DFT results

SOGGA11 run on CaRuGa2 [P4/mmm] finished: atomic volume = 18.8 Å³/atom
PET-MAD-S 1.6 (machine-learned potential) run on Au3 Ir1 [I4/mmm, No. 139] finished: heat of formation = 0.35 eV/atom